Within DD-PBE0 on HSE06 geometries, a palladium atom occupying a hafnium lattice site in monoclinic hafnium dioxide (P2$_{1}$/c) (charge +1, spin 1/2, about C1 symmetry, nucleus: Hf with 7 O at 2.03 to 2.33 Å, 2.33 Å from the atom with the most spin) (remark: hardly checked against measurements for such a metal; the isotropic part lacks core polarization) is found to have an isotropic ¹⁷⁷Hf hyperfine coupling a of -12.2 MHz and an axial ¹⁷⁷Hf hyperfine coupling b (A∥ = a + 2b) of -0.58 MHz.